Computed values

clean monoclinic HfO2(001) surface, etch step COF2(g) → COF (on 1 Hf and 1 O) + F (on 2 Hf) (COF2 breaking its C-F bond), 1.06 nm² supercell / r²SCAN+rVV10 (remark: not checked against measurements; the surface is metastable, as it has a lower form) / ΔE_ads before reaction (negative if bound): -0.93 eV / reaction energy ΔE_r from the isolated reactants to the product: -3.68 eV
amorphous SiO2 surface with 1.4 free OH/nm², etch step (*O)3SiF + HCl(g) → (*O)2SiClF + *OH (HCl breaking the Si-O back bond), at the Si atom initially bonded to one F (1.58 Å) and three O (1.62, 1.64, 1.66 Å), 1.66 Å bond cleaved, 1.45 nm² surface cell / r²SCAN+rVV10 (remark: not checked against measurements; one patch of a glass that a learned potential made; one site of one small amorphous model; the surface is metastable, as it has a lower form) / ΔE_ads prior to reaction (< 0 when bound): -0.32 eV / energy of the product state with respect to the non-interacting reactants: -1.20 eV / net energy change from non-interacting reactants to product at the preferred site among those tested: -1.31 eV
H-terminated Si(001)-(2×1) except at the reaction site, reaction Ge2H6(g) → GeH3* + GeH3* (dissociative adsorption) at the two atoms of one dimer (bare Ge and bare Ge), 2.36 nm² supercell / RPBE//r²SCAN+rVV10 (remark: not checked against measurements) / adsorption energy of the reactant before it reacts (negative values mean binding): 0.13 eV / overall reaction energy, from the separated reactants to the product: -1.32 eV
clean GaN(0001)-(2×2) surface with Ga adatoms, reaction N2H4(g) → NH2* + NH2* (dissociative adsorption; NH2 goes to the Ga rest atom and NH2 to the Ga adatom) at an adatom and the nearest rest atom (bare Ga and bare Ga), 1.05 nm² supercell / r²SCAN+rVV10 (remark: not checked against measurements) / adsorption energy of the reactant before it reacts (negative values mean binding): -1.91 eV / overall reaction energy, from the separated reactants to the product: -3.93 eV
β-Si3N4(0001) (NH2: 6.0 nm⁻², NH: 6.0 nm⁻²), etch step (*N)2(*NH)SiCl + HF(g) → (*N)2SiClF···*NH2 (HF adding across the Si-N back bond (to *NH)), cell area 1.50 nm² / r²SCAN+rVV10 (remark: not checked against measurements) / ΔE_ads prior to reaction (< 0 when bound): -0.76 eV / energy of the product state with respect to the non-interacting reactants: 0.17 eV / net energy change from non-interacting reactants to product at the preferred site among those tested: 0.12 eV
dimer-reconstructed Ge(100)-(2×1) surface with each dimer atom capped by one Cl, etch step (*Ge)2GeCl2 + HCl(g) → (*Ge)GeCl3 + *GeH (HCl breaking the Ge-Ge back bond; once the site has reacted with 1 HCl), 1.28 nm² supercell / HSE06-D3(BJ)//r²SCAN+rVV10 with a ωB97M-V cluster correction (remark: not checked against measurements; includes the strain of a crowded layer) / ΔE_ads before reaction (negative if bound): -0.18 eV / reaction energy ΔE_r from the isolated reactants to the product: -0.14 eV
H-passivated Si(100)-(2×1), each dimer atom bonded to one H, reaction Si-H* + SiMe3Cl → Si-SiMe3* + HCl (ligand exchange on a hydrogen-ended surface), 1.18 nm² supercell / HSE06-D3(BJ)//r²SCAN+rVV10 (remark: not checked against measurements) / adsorption energy of the reactant before it reacts (negative values mean binding): -0.43 eV / E(separated products) − E(separated reactants): 0.59 eV / pre-desorption reaction energy, from separated reactants to adsorbed products: 0.55 eV / energy required to desorb the gaseous product: 0.03 eV
clean silicon (001) 2×1 surface with one antimony atom just beneath the site, reaction Si2H6(g) → Si2H5* + H* (dissociative adsorption) at the two atoms of one dimer (bare Si and bare Si), 2.36 nm² supercell / r²SCAN+rVV10 (remark: not checked against measurements; its electronic state is in doubt) / adsorption energy of the reactant before it reacts (negative values mean binding): -0.59 eV